Task: estimate the PBE+D3(BJ) result for BiSbSeTe2 (R3m, no. 160) (P = 6 GPa).
Answer: ΔV/V0 -10.05 %

Q: What does rev-vdW-DF2 give for GeSi3C3Sn (P3m1, no. 156) (P = 6 GPa)?
A: The ΔV/V0 is -6.027 %.

Q: What does PBE+D3(BJ) give for MoReSe4 (molybdenum rhenium selenide) (P-6m2, no. 187) (P = 3 GPa)?
A: The ΔV/V0 is -4.644 %.

Q: What does DFT-PBEsol give for NiLa2SiO6 (P4/mmm, no. 123) (P = 3 GPa) (remark: not the ground state)?
A: The ΔV/V0 is -1.422 %.

Task: estimate the DFT-PBE result for rhombohedral BiFeO3 (R3c) (at 10 GPa).
Answer: ΔV/V0 -8.061 %

Q: What does DFT-PBEsol give for hexagonal close-packed lutetium (P = 2 GPa)?
A: The ΔV/V0 is -3.599 %.

Q: What does DFT (r2SCAN) give for hexagonal dicobalt germanide (P6_3/mmc, no. 194) (P = 10 GPa)?
A: The ΔV/V0 is -3.927 %.

Q: What does PBE+D3(BJ) give for Sb2Te3 (antimony(III) telluride) (R-3m, no. 166) (P = 1.5 GPa)?
A: The ΔV/V0 is -3.142 %.

Q: What does PBE+D3(BJ) give for Sn2GeSe6 (P-31m, no. 162) (P = 4.5 GPa)?
A: The ΔV/V0 is -10.57 %.

Q: What does DFT-PBE give for MgCuZn4O6 (P3m1) (at 2 GPa)?
A: The ΔV/V0 is -1.512 %.

Task: estimate the DFT-PBEsol result for Y8O8STe3 (P4/mmm) (at 2 GPa).
Answer: ΔV/V0 -2.176 %

Task: estimate the DFT-PBEsol result for Y2CuO4 (yttrium copper oxide) (I4/mmm, no. 139) (P = 6 GPa).
Answer: ΔV/V0 -3.438 %

Task: estimate the DFT-PBEsol result for Sn3Si3P8 (P-6, no. 174) (P = 2 GPa).
Answer: ΔV/V0 -3.427 %

Q: What does DFT (r2SCAN) give for CsBiF4 (cesium bismuth fluoride) (R-3m, no. 166) (P = 1.5 GPa)?
A: The ΔV/V0 is -2.772 %.

Task: estimate the rev-vdW-DF2 result for ZnSnO2 (zinc tin oxide) (P4mm, no. 99) (P = 1.5 GPa).
Answer: ΔV/V0 -6.472 %

Q: What does r2SCAN+rVV10 give for Ge2Si5C5 (P3m1) (at 1 GPa)?
A: The ΔV/V0 is -1.234 %.

Task: estimate the DFT-PBE result for NbTiCSi (R3m, no. 160) (P = 5 GPa).
Answer: ΔV/V0 -2.728 %

Q: What does DFT-PBEsol give for scheelite-type strontium tungstate (P = 7.5 GPa)?
A: The ΔV/V0 is -8.254 %.

Task: estimate the PBE+D3(BJ) result for Sn3S2Se4 (R3, no. 146) (P = 1 GPa).
Answer: ΔV/V0 -3.023 %

Task: estimate the DFT-PBE result for KLiTe2 (potassium lithium telluride) (P6_3/mmc, no. 194) (P = 1.5 GPa).
Answer: ΔV/V0 -7.733 %

Task: estimate the DFT-PBE result for AlGaBN3 (P3m1, no. 156) (P = 1.5 GPa).
Answer: ΔV/V0 -0.701 %

Q: What does DFT-PBE give for β-cristobalite SiO2 (I-42d) (at 2.5 GPa)?
A: The ΔV/V0 is -9.084 %.

Task: estimate the DFT-PBEsol result for Ni4Ag5Sn3 (P3m1) (at 6 GPa).
Answer: ΔV/V0 -4.080 %

Q: What does DFT-PBE give for Mg2AsBr (R3m, no. 160) (P = 8 GPa)?
A: The ΔV/V0 is -20.48 %.